Simulation summary

Within r²SCAN, PtAuZn2 (#47) is found to have an average partial charge on platinum by Bader partitioning of -0.71 e, an average partial charge on gold by Bader partitioning of -0.53 e and an average partial charge on zinc by Bader partitioning of 0.62 e. Within r2SCAN+U, Mn2OF3 (Pnma) is found to have an average partial charge on manganese by Bader partitioning of 1.79 e, an average partial charge on oxygen by Bader partitioning of -1.17 e and an average partial charge on fluorine by Bader partitioning of -0.80 e. C18H17NO (#2) was studied in r2SCAN+rVV10, where its average partial charge on carbon by Bader partitioning equals 0.09 e, its average partial charge on hydrogen by Bader partitioning equals 0.06 e, its average partial charge on oxygen by Bader partitioning equals -1.23 e and its average partial charge on nitrogen by Bader partitioning equals -1.30 e. Within r²SCAN, YPtCuGa2 (#129) is found to have an average partial charge on yttrium by Bader partitioning of 1.82 e, an average partial charge on platinum by Bader partitioning of -1.69 e, an average partial charge on copper by Bader partitioning of -0.45 e and an average partial charge on gallium by Bader partitioning of 0.17 e. Within r2SCAN+rVV10, Y2MgP (#166) is found to have an average partial charge on yttrium by Bader partitioning of 1.49 e, an average partial charge on magnesium by Bader partitioning of -0.91 e and an average partial charge on phosphorus by Bader partitioning of -2.07 e. C12H14CdN4O7S (#9) was studied in r2SCAN+rVV10, where its average partial charge on cadmium by Bader partitioning equals 1.32 e, its average partial charge on carbon by Bader partitioning equals 0.16 e, its average partial charge on oxygen by Bader partitioning equals -0.67 e, its average partial charge on nitrogen by Bader partitioning equals -0.21 e, its average partial charge on hydrogen by Bader partitioning equals 0.17 e and its average partial charge on sulfur by Bader partitioning equals 0.01 e. Within r2SCAN+rVV10, C4H3CuI2N2 (#19) is found to have an average partial charge on copper by Bader partitioning of 0.46 e, an average partial charge on carbon by Bader partitioning of 0.51 e, an average partial charge on nitrogen by Bader partitioning of -1.28 e, an average partial charge on hydrogen by Bader partitioning of 0.11 e and an average partial charge on iodine by Bader partitioning of -0.14 e. Within r²SCAN, VRuP (Pnma) is found to have an average partial charge on vanadium by Bader partitioning of 1.19 e, an average partial charge on ruthenium by Bader partitioning of -0.44 e and an average partial charge on phosphorus by Bader partitioning of -0.76 e. Within r²SCAN, LaFe3Si2 (#194) is found to have an average partial charge on lanthanum by Bader partitioning of 1.45 e, an average partial charge on iron by Bader partitioning of -0.10 e and an average partial charge on silicon by Bader partitioning of -0.58 e. AgOsF6 (#148) was studied in r²SCAN, where its average partial charge on silver by Bader partitioning equals 0.90 e, its average partial charge on osmium by Bader partitioning equals 2.74 e and its average partial charge on fluorine by Bader partitioning equals -0.61 e. yttrium nickel borocarbide (YNi2B2C) (#139) was studied in r²SCAN, where its average partial charge on yttrium by Bader partitioning equals 1.85 e, its average partial charge on nickel by Bader partitioning equals -0.14 e, its average partial charge on boron by Bader partitioning equals 0.47 e and its average partial charge on carbon by Bader partitioning equals -2.52 e. Within r2SCAN+rVV10, RbNaScCl5 (C2/c) is found to have an average partial charge on rubidium by Bader partitioning of 0.88 e, an average partial charge on sodium by Bader partitioning of 0.88 e, an average partial charge on scandium by Bader partitioning of 2.03 e and an average partial charge on chlorine by Bader partitioning of -0.76 e. Hf4MnNiP2 (#6) was studied in r²SCAN, where its average partial charge on hafnium by Bader partitioning equals 1.45 e, its average partial charge on manganese by Bader partitioning equals -0.99 e, its average partial charge on nickel by Bader partitioning equals -1.37 e and its average partial charge on phosphorus by Bader partitioning equals -1.72 e. Sc5TiCu4 (P4/mmm) was studied in r²SCAN, where its average partial charge on scandium by Bader partitioning equals 1.39 e, its average partial charge on titanium by Bader partitioning equals -0.83 e and its average partial charge on copper by Bader partitioning equals -1.54 e. Within r2SCAN+rVV10, C26H29NO6 (#1) is found to have an average partial charge on carbon by Bader partitioning of 0.18 e, an average partial charge on hydrogen by Bader partitioning of 0.13 e, an average partial charge on oxygen by Bader partitioning of -1.22 e and an average partial charge on nitrogen by Bader partitioning of -1.10 e. Pt2AgZn6 (#12) was studied in r²SCAN, where its average partial charge on platinum by Bader partitioning equals -1.04 e, its average partial charge on silver by Bader partitioning equals -0.07 e and its average partial charge on zinc by Bader partitioning equals 0.36 e. NaAu(IO3)4 (#14) was studied in r²SCAN, where its average partial charge on sodium by Bader partitioning equals 0.90 e, its average partial charge on gold by Bader partitioning equals 1.30 e, its average partial charge on iodine by Bader partitioning equals 2.69 e and its average partial charge on oxygen by Bader partitioning equals -1.08 e. Within r2SCAN+rVV10, Cs2LaTa6O3Br15 (#163) is found to have an average partial charge on cesium by Bader partitioning of 0.86 e, an average partial charge on lanthanum by Bader partitioning of 2.20 e, an average partial charge on tantalum by Bader partitioning of 1.50 e, an average partial charge on oxygen by Bader partitioning of -1.22 e and an average partial charge on bromine by Bader partitioning of -0.62 e. MgHfPt2 (#225) was studied in r²SCAN, where its average partial charge on magnesium by Bader partitioning equals 1.62 e, its average partial charge on hafnium by Bader partitioning equals 1.90 e and its average partial charge on platinum by Bader partitioning equals -1.76 e. Y2Cu3InGa4 (#115) was studied in r²SCAN, where its average partial charge on yttrium by Bader partitioning equals 1.70 e, its average partial charge on copper by Bader partitioning equals -0.62 e, its average partial charge on indium by Bader partitioning equals -0.07 e and its average partial charge on gallium by Bader partitioning equals -0.37 e. Within r2SCAN+U, Tl3Zn2VF9 (#164) is found to have an average partial charge on thallium by Bader partitioning of 0.88 e, an average partial charge on zinc by Bader partitioning of 1.52 e, an average partial charge on vanadium by Bader partitioning of 1.62 e and an average partial charge on fluorine by Bader partitioning of -0.81 e. Within r²SCAN, Sr(BF4)Br (Pmn21) is found to have an average partial charge on strontium by Bader partitioning of 1.71 e, an average partial charge on boron by Bader partitioning of 2.52 e, an average partial charge on bromine by Bader partitioning of -0.77 e and an average partial charge on fluorine by Bader partitioning of -0.86 e. BaAgTaSe4 (#11) was studied in r2SCAN+rVV10, where its average partial charge on silver by Bader partitioning equals 0.33 e, its average partial charge on barium by Bader partitioning equals 1.50 e, its average partial charge on tantalum by Bader partitioning equals 1.80 e and its average partial charge on selenium by Bader partitioning equals -0.91 e. Within r²SCAN, As2P (#1) is found to have an average partial charge on arsenic by Bader partitioning of 0.10 e and an average partial charge on phosphorus by Bader partitioning of -0.21 e. Pd15P2 (R-3) was studied in r²SCAN, where its average partial charge on palladium by Bader partitioning equals -0.06 e and its average partial charge on phosphorus by Bader partitioning equals 0.43 e. Within r²SCAN, Ca4PtBi (C2/c) is found to have an average partial charge on calcium by Bader partitioning of 1.24 e, an average partial charge on platinum by Bader partitioning of -2.69 e and an average partial charge on bismuth by Bader partitioning of -2.28 e. C15H10BF2NO (P-1) was studied in r2SCAN+rVV10, where its average partial charge on carbon by Bader partitioning equals 0.09 e, its average partial charge on hydrogen by Bader partitioning equals 0.08 e, its average partial charge on boron by Bader partitioning equals 2.45 e, its average partial charge on oxygen by Bader partitioning equals -1.39 e, its average partial charge on nitrogen by Bader partitioning equals -1.50 e and its average partial charge on fluorine by Bader partitioning equals -0.86 e. C5H5F5O2Zn (#2) was studied in r2SCAN+rVV10, where its average partial charge on zinc by Bader partitioning equals 1.08 e, its average partial charge on hydrogen by Bader partitioning equals 0.00 e, its average partial charge on carbon by Bader partitioning equals 0.95 e, its average partial charge on oxygen by Bader partitioning equals -1.25 e and its average partial charge on fluorine by Bader partitioning equals -0.66 e. Within r²SCAN, Nb2FeSi2 (Immm) is found to have an average partial charge on niobium by Bader partitioning of 1.03 e, an average partial charge on iron by Bader partitioning of -0.46 e and an average partial charge on silicon by Bader partitioning of -0.80 e. CrRu5Ir6 (#65) was studied in r²SCAN, where its average partial charge on chromium by Bader partitioning equals 1.06 e, its average partial charge on ruthenium by Bader partitioning equals 0.23 e and its average partial charge on iridium by Bader partitioning equals -0.37 e. Within r²SCAN, SrNiRhAl5 (#44) is found to have an average partial charge on strontium by Bader partitioning of 1.34 e, an average partial charge on nickel by Bader partitioning of -3.49 e, an average partial charge on rhodium by Bader partitioning of -4.03 e and an average partial charge on aluminum by Bader partitioning of 1.23 e. Within r2SCAN+U, La4Co3FeO12 (P-1) is found to have an average partial charge on lanthanum by Bader partitioning of 2.15 e, an average partial charge on cobalt by Bader partitioning of 1.59 e, an average partial charge on iron by Bader partitioning of 1.91 e and an average partial charge on oxygen by Bader partitioning of -1.27 e.